At the r2SCAN on HSE06 geometries level, an interstitial Re atom in diamond cubic Si in No. 227 (charge -1, spin 1, about Td symmetry, nucleus: Si with 4 Si at 2.35 to 2.36 Å, 8.17 Å from the atom with the most spin, mean of 12 alike) (remark: sensitive to the k-mesh; the isotropic part lacks core polarization) shows an isotropic ²⁹Si hyperfine coupling a of -3.63 MHz and an axial ²⁹Si hyperfine coupling b (A∥ = a + 2b) of -0.25 MHz.